Crystal & Space group & System & Functional & Remark & Highest-frequency Γ mode without LO–TO splitting [cm⁻¹] \\
\hline
Hg$_{5}$Se$_{2}$Te$_{3}$ & R3m, no. 160 & +0.75% uniaxial deformation along [1$\bar{1}$00] & r²SCAN & without LO-TO splitting & 166 \\
ScCd$_{2}$ & P6/mmm, no. 191 & - & LDA & without LO-TO splitting & 177 \\